First-principles data

| Compound | Symmetry | Theory | Remark | Result |
|---|---|---|---|---|
| Sr12Pb4Po3Te13 | R3m | r2SCAN+rVV10 | - | calculated band gap 1.55 eV |
| Ba2As | I4_1/amd, tetragonal | DFT (r2SCAN) | the magnetic order is undecided | largest atomic magnetic moment 0.06 μ_B; volume magnetization μ0M 0.06 T; magnitude of the spin polarization at the Fermi level 45 % |